Computed values

gaseous Ru(CO)3(NH3)⁻, doublet, anion of: amminetricarbonylruthenium | ωB97X-D3(BJ) | zero-point energy: 1.669 eV
gaseous Mo(CO)2(NH3)⁺, quartet, cation of: amminedicarbonylmolybdenum | ωB97X-D3(BJ) (remark: a ground state's spin is unsure) | zero-point energy: 1.493 eV
gaseous Ru(CO)(NH3)⁻, doublet, anion of: ammine(carbonyl)ruthenium | ωB97X-D3(BJ) | zero-point energy: 1.202 eV | highest harmonic wavenumber: 3572 cm-1
gaseous Ir(O2CH)3⁺, doublet, cation of: tris(formato)iridium | ωB97X-D3(BJ) | zero-point energy: 2.051 eV
gaseous PdF3⁺, singlet, cation of: palladium trifluoride | ωB97X-D3(BJ) (remark: a ground state's spin is unsure) | zero-point energy: 0.162 eV
gaseous NbOCl⁻, quartet, anion of: chlorooxoniobium | ωB97X-D3(BJ) | zero-point energy: 0.086 eV
gaseous BrCl, name: bromine monochloride | ωB97X-D3(BJ) | zero-point energy: 0.029 eV | harmonic wavenumber: 470 cm-1
gaseous MoF4Cl2, name: dichlorotetrafluoromolybdenum | ωB97X-D3(BJ) | zero-point energy: 0.341 eV | lowest harmonic wavenumber: 86 cm-1 | highest harmonic wavenumber: 735 cm-1
gaseous NbF⁻, quartet, anion of: niobium monofluoride | ωB97X-D3(BJ) (remark: a ground state's spin is unsure) | zero-point energy: 0.035 eV | harmonic wavenumber: 560 cm-1
gaseous MoEt⁻, quintet, anion of: ethylmolybdenum | ωB97X-D3(BJ) | zero-point energy: 1.703 eV | lowest harmonic wavenumber: 166 cm-1 | highest harmonic wavenumber: 3088 cm-1
gaseous nBuSH⁻, doublet, in loosely held pieces, anion of: 1-butanethiol | ωB97X-D3(BJ) (remark: the ion is at best metastable) | zero-point energy: 3.386 eV
gaseous In(O2CH)⁺, doublet, cation of: (formato)indium | ωB97X-D3(BJ) | zero-point energy: 0.630 eV | lowest harmonic wavenumber: 302 cm-1 | highest harmonic wavenumber: 3125 cm-1
gaseous Te(NMe2)⁺, singlet, cation of: (dimethylamido)tellurium | ωB97X-D3(BJ) | zero-point energy: 2.256 eV
gaseous Fe(C4H6)(CO)3, name: (butadiene)tricarbonyliron | ωB97X-D3(BJ) | zero-point energy: 3.166 eV
gaseous Ni(O2CH)2, name: bis(formato)nickel | ωB97X-D3(BJ) (remark: a ground state's spin is unsure) | zero-point energy: 1.324 eV
gaseous Rh(Me-amd)(C2H4)⁺, doublet, cation of: (N,N'-dimethylacetamidinato)(ethylene)rhodium | ωB97X-D3(BJ) | zero-point energy: 5.075 eV
gaseous W(CO)5(CNMe), name: pentacarbonyl(methyl isocyanide)tungsten | ωB97X-D3(BJ) | zero-point energy: 2.434 eV
gaseous C2F3, name: trifluorovinyl radical | ωB97X-D3(BJ) | zero-point energy: 0.466 eV | lowest harmonic wavenumber: 212 cm-1 | highest harmonic wavenumber: 1883 cm-1
gaseous CH3CF=CH2, name: 2-fluoropropene | ωB97X-D3(BJ) | zero-point energy: 1.980 eV
gaseous BBr3(SMe2), name: tribromo(dimethyl sulfide)boron | ωB97X-D3(BJ) | zero-point energy: 2.318 eV
gaseous IrHF2⁺, quartet, cation of: difluorohydridoiridium | ωB97X-D3(BJ) | zero-point energy: 0.310 eV
gaseous Ca(OH)2⁺, doublet, cation of: dihydroxocalcium | ωB97X-D3(BJ) | zero-point energy: 0.655 eV | lowest harmonic wavenumber: 88 cm-1 | highest harmonic wavenumber: 3901 cm-1
gaseous IrF6⁻, triplet, anion of: iridium hexafluoride | ωB97X-D3(BJ) | zero-point energy: 0.367 eV | lowest harmonic wavenumber: 189 cm-1 | highest harmonic wavenumber: 685 cm-1
gaseous Sb(SH)3⁻, doublet, anion of: tris(sulfanyl)antimony | ωB97X-D3(BJ) | zero-point energy: 0.727 eV | lowest harmonic wavenumber: 38 cm-1 | highest harmonic wavenumber: 2752 cm-1
gaseous HfCl3(NEtMe), name: trichloro(ethylmethylamido)hafnium | ωB97X-D3(BJ) | zero-point energy: 3.117 eV
gaseous MoCl4(OMe), name: tetrachloro(methoxo)molybdenum | ωB97X-D3(BJ) | zero-point energy: 1.305 eV
gaseous ReO(NMe2), name: (dimethylamido)oxorhenium | ωB97X-D3(BJ) | zero-point energy: 2.322 eV
gaseous RuF(CO), name: carbonylfluororuthenium | ωB97X-D3(BJ) | zero-point energy: 0.253 eV | lowest harmonic wavenumber: 45 cm-1 | highest harmonic wavenumber: 2126 cm-1
gaseous SiH3(tBu), name: (tert-butyl)silane | ωB97X-D3(BJ) | zero-point energy: 4.003 eV
gaseous GeHF2⁺, singlet, cation of: difluorogermyl radical | ωB97X-D3(BJ) | zero-point energy: 0.334 eV
gaseous Te(OH)⁺, triplet, cation of: hydroxotellurium | ωB97X-D3(BJ) | zero-point energy: 0.331 eV
gaseous VH3, name: vanadium trihydride | ωB97X-D3(BJ) | zero-point energy: 0.422 eV